[DFT-HSE06] monoclinic LaPt3Sn (No. 3): average DOS within approximately ±0.4 eV of the Fermi level = 0.343 states/eV per atom
[DFT-PBEsol] orthorhombic PdAg5 (No. 65), Au incorporated on the Pd sublattice (Au_Pd), 1 in every 6 substituted (remark: doubtful): average DOS within approximately ±0.4 eV of the Fermi level = 0.278 states/eV per atom
[optB88-vdW] rhombohedral Ca2PdAl3 (No. 166), neutral Al vacancy (V_Al), 24-atom supercell: average DOS within approximately ±0.4 eV of the Fermi level = 0.498 states/eV per atom
[DFT-HSE06] rhombohedral KRuO3 (No. 166): average DOS within approximately ±0.4 eV of the Fermi level = 0.290 states/eV per atom
[r2SCAN+rVV10] Lu5Ga3O (Fmmm): average DOS within approximately ±0.4 eV of the Fermi level = 0.371 states/eV per atom
[WC] trigonal NbTi2Si2C5 (No. 156), Ga incorporated on the Si sublattice (Ga_Si) (site 1 of 2), 1 in every 8 substituted: average DOS within approximately ±0.4 eV of the Fermi level = 0.284 states/eV per atom
[DFT-r2SCAN] orthorhombic NiAg8In5 (No. 38), Zn incorporated on the In sublattice (Zn_In) (site 2 of 5), 20% Zn doping: average DOS within approximately ±0.4 eV of the Fermi level = 0.317 states/eV per atom
[DFT-HSE06] MoCoGa (I4mm), neutral Ga vacancy, 27-atom cell: average DOS within approximately ±0.4 eV of the Fermi level = 0.369 states/eV per atom, spin polarization near the Fermi level = -32.18 %, largest atomic spin magnetic moment = 1.811 μB